DFT results

Task: estimate the DFT-r2SCAN result for rhombohedral LiBa$_{3}$SrB$_{3}$N$_{6}$ (space group R$\bar{3}$m, No. 166) (remark: doubtful: the cell and its end members may not have kept one structure).
Answer: energy of mixing from LiSr4B3N6 and LiBa4B3N6 in the Im-3m structure 0.185 meV/atom